HSE12s predicts that MoAs2 (molybdenum diarsenide) in P63/mmc (remark: without LO-TO splitting) has a highest optical phonon frequency at Γ of 393 1/cm.